Computed values

[r²SCAN on r²SCAN+rVV10 geometries] silanol-terminated SiO2 (α-cristobalite, (101) face) with 4.9 single ≡Si–OH sites per nm², surface Si atom (bonded to 3 O, and to N of the adsorbate; 1.4 Å below the adsorbate-free surface's top heavy atom) beside reacted HNCO (turned into CH2NO2 (with OH from the slab, on Si)), at a coverage of 0.61/nm² (remark: other products may be lower): Bader charge of Si (ground state) = 3.21 e, Bader charge of Si (with the core hole, counting its charge) = 3.42 e
[r²SCAN on r²SCAN+rVV10 geometries] Cl/Si(100)-(2×1) (1 ML, one Cl per dimer atom), surface Si atom (bonded to 3 Si, and to F of the adsorbate; 2.0 Å below the adsorbate-free surface's top heavy atom) beside reacted HfF4 (turned into ClF4Hf (with Cl from the slab, on Si)), at a coverage of 0.85/nm² (remark: other products may be lower): Bader charge of Si (ground state) = 0.68 e, Bader charge of Si (with the core hole, counting its charge) = -0.33 e